First-principles data

With r2SCAN+rVV10, we obtain for claudetite (arsenic(III) oxide) (space group P21/c) (300 K) a κ-weighted median phonon group velocity for transport along the least conductive direction of 1.1 km s⁻¹ and a median relaxation time of heat-carrying phonons along the lowest-κ direction of 6.7 ps. Calculations on rubidium hexabromotitanate(IV) (space group Fm-3m) with r2SCAN+rVV10 (remark: without LO-TO splitting) yield a highest optical phonon frequency at Γ of 255 cm⁻¹. Calculations on ZnRb3Br5 (space group Pnma) with r2SCAN+rVV10 yield an average on-site harmonic force constant for rubidium of 25 N/m, an average on-site harmonic force constant for zinc of 119 N/m and an average on-site harmonic force constant for bromine of 51 N/m. Calculations on holes in the valence band of Pt4Ti2HfSb4 (space group I-42m) with r2SCAN + SOC (remark: The undoped crystal's own electrons and holes change the coefficient by 10 μV/K or more up to 10¹⁹ per cm³ at 900 K, and the second set's often at heavier doping and lower temperature too. Those values hang on the gap, and on giving electrons and holes the same relaxation time. HSE06 gives these bands a gap of 1.36 eV) yield an absolute Seebeck coefficient S(T = 600 K) at doping level N = 1e+18 cm⁻³ of 703 μV/K, an absolute Seebeck coefficient S(T = 600 K) at doping level N = 1e+19 cm⁻³ of 506 μV/K, an absolute Seebeck coefficient S(T = 600 K) at doping level N = 1e+20 cm⁻³ of 313 μV/K and an absolute Seebeck coefficient S(T = 600 K) at doping level N = 1e+21 cm⁻³ of 141 μV/K.